Crystal, Symmetry, Case, Method, Remark, Result
HoNiSb2, P4/nmm, -, DFT (PBEsol), 4f moments left out, net magnetic moment μ 0.00 Bohr magnetons per atom
Na3SrTa4O12, Amm2, -, r2SCAN meta-GGA, -, cell volume per atom 12.2 Å³/atom
CuBe2GaTe4(101) slab, I-42m, -, r2SCAN+rVV10, -, E_surf 0.66 J/m^2
InAl31N32, P-43m, -, r2SCAN meta-GGA, -, modulus of rigidity (G) 128 GPa; E 319 GPa
gamma-lithium aluminum oxide, -, -, r2SCAN meta-GGA, -, calculated energy band gap 5.50 eV
GdPdIn(111) slab, Pnma, -, r2SCAN meta-GGA, -, work function φ 3.45 eV
Bi3TeSe3, P21/m, -, HSE06 hybrid DFT, -, calculated energy band gap 0.00 eV
Cu3Co9O16, C222, species: H2, r2SCAN meta-GGA, -, energy released on H2 uptake 2.18 eV per molecule; first-step H2 uptake by mass 0.31 %